Q: What does HSE03 give for the (10-10) surface of Fe3As in P63/mmc (4.3 Å film)?
A: The calculated energy band gap is 0.00 eV.

Q: What does r2SCAN give for ZrCoCu2(100) in I4/mmm (film thickness 7.2 Å)?
A: The calculated energy band gap is 0.00 eV.

Q: What does HSE06 give for ordered Ga0.75Al0.25Sb in Amm2?
A: The calculated energy band gap is 0.78 eV.

Q: What does TASK give for cotunnite PbCl2 in Pnma?
A: The calculated energy band gap is 4.77 eV.
When it is measured, the band gap is 4.86 eV (orthorhombic, 5 K, from n=1 and n=2 excitons, assumed hydrogenic, exciton series).

Task: estimate the r2SCAN+rVV10 result for TaSnPtS6 in Cm.
Answer: calculated energy band gap 0.00 eV

Q: What does GAM give for K2NaCrH6(110) in Fm-3m (film thickness 8.5 Å)?
A: The calculated energy band gap is 1.61 eV.

Task: estimate the PBEsol result for the (100) surface of Cs2PbBr4 in C2/m (12.5 Å film).
Answer: calculated energy band gap 2.96 eV

Q: What does PBEsol give for WRu4Al3(100) in I4/mmm (film thickness 8.5 Å)?
A: The calculated energy band gap is 0.00 eV.

Task: estimate the HSE06 result for Ag7Cu(110) in P4/mmm (film thickness 8.1 Å).
Answer: calculated energy band gap 0.00 eV

Q: What does HSE06 give for HfRuPtSi2(100) in I-4m2 (film thickness 7.9 Å)?
A: The calculated energy band gap is 0.00 eV.

Q: What does r2SCAN give for Mn2FeNi(100) in I-4m2 (film thickness 7.0 Å)?
A: The calculated energy band gap is 0.00 eV.

Task: estimate the PBEsol result for Co5NiAl6(100) in P2/m (film thickness 6.0 Å).
Answer: calculated energy band gap 0.00 eV